Compound  Symmetry  Case  Theory  Remark  Result  observed
FeO3V  R-3  -  hybrid DFT (HSE06)  -  net moment 0.60 μB/atom  FeO3V (phase not stated): saturation moment per atom = 0.03 μB (4.2 K, at 11 kG, weak net moment, vibrating coil magnetometer)
CaO6Sc2Sn  P-1  -  DFT (PBE)  -  density 4.35 g/cm³; energy above competing phases 31 meV/atom; cohesive energy 6.07 eV/atom  -
AcCo2O6Sr  I-4m2  -  DFT (r2SCAN)  -  volume 11.5 Å³/atom  -
CrLiO4Ti  P-4m2  -  r2SCAN+U  -  volume 10.3 Å³/atom  -
Co2(AsO4)F  I41/amd  -  r2SCAN+rVV10  -  net moment 0.00 μB/atom  -
quartz-type BPO4  P3121  -  DD-r2SCANH  -  excess of the least direct gap over the band gap by DD-r2SCANH 0.16 eV  -
F6GeMn  Fm-3m  -  r2SCAN+U+rVV10  -  energy of formation -2.79 eV/atom  -
Ba2InNbO6  Fm-3m  -  hybrid DFT (HSE06)  -  net moment 0.00 μB/atom  -
monoclinic Li2O3Zr  C2/c  -  DFT (PBE)  -  volume 10.4 Å³/atom  -
spinel Al2S4Zn  -  -  DFT (r2SCAN)  -  electronic permittivity by r2SCAN 5.81  -
Ti3InN  Pm-3m  -  DFT (r2SCAN)  -  density 6.13 g/cm³; cohesive energy 5.22 eV/atom; states at Fermi level 0.43 per eV per atom  density = 6.15 g/cm³ (cubic, X-ray density)
Cl3CuK  C2/m  -  r2SCAN+rVV10  -  calculated least direct gap 0.94 eV  -
RbCuO2  Cmcm  no spin  DFT (r2SCAN)  -  density 3.87 g/cm³; cohesive energy 3.72 eV/atom  -
NiS2O7  P21  -  DFT (PBE)  -  largest atomic moment 1.62 μB; magnetisation 0.00 T; lead of parallel spins over the best other order -15 meV per magnetic atom  -
CoZn  Pm-3m  -  DFT (PBE)  -  volume 11.9 Å³/atom  -
CuKSe3Th  Cmcm  -  hybrid DFT (HSE06)  -  calculated least direct gap 2.56 eV  -
Tl2Lu2SnS5  R3m  -  hybrid DFT (HSE06)  -  calculated band gap 0.79 eV  -
Al3FeO6  R32  -  r2SCAN+U  -  energy of formation -2.94 eV/atom  -
NaLiSi  P4/nmm  -  DFT (PBE)  -  calculated band gap 0.00 eV  -
Co4CuLa  P-6m2  -  DFT (PBE)  -  largest atomic moment 1.46 μB; magnetisation 0.68 T; size of the spin polarisation at Fermi level 69 %; lead of parallel spins over the best other order 55 meV per magnetic atom  -
Cl6FrTa  C2/c  -  rev-vdW-DF2  -  net moment 0.00 μB/atom  -
KGdGeS4  P21  -  DFT (PBE)  -  net moment 0.00 μB/atom  -
Cl3N3SiZr2  P31m  -  hybrid DFT (HSE06)  -  calculated band gap 3.09 eV  -
Br2CsIn  C2/c  -  DFT (r2SCAN)  -  energy of formation -1.38 eV/atom  -
Co2I7Ti  C2/m  double counting: following, kelvin: 600  PBEsol+DMFT at 600 K, paramagnetic  probably too wide  gap of the paramagnet by DMFT 1.0 eV  -
Tl8Bi2O7  P2  no spin  DFT (r2SCAN)  -  density 9.15 g/cm³; cohesive energy 3.22 eV/atom  -
ordered Rb0.2Li0.8Br  P2_1  -  DFT (PBE)  -  energy of formation -1.59 eV/atom  -
PdScZn2  Cmcm  -  DFT (r2SCAN)  -  shear modulus 24 GPa; Young's modulus 68 GPa  -
Ir3Sb4U3  I-43d  -  DFT (PBE)  -  density 13.21 g/cm³; energy above competing phases -54 meV/atom; cohesive energy 5.63 eV/atom; states at Fermi level 1.60 per eV per atom  -
Bi3Cd2K3  Cmcm  -  r2SCAN+rVV10  -  volume 34.1 Å³/atom  -
IRuTh  P-3m1  -  DFT (r2SCAN)  -  volume 31.9 Å³/atom  -
CdLiPd2  Fm-3m  -  DFT (r2SCAN)  -  shear modulus 31 GPa; Young's modulus 85 GPa  -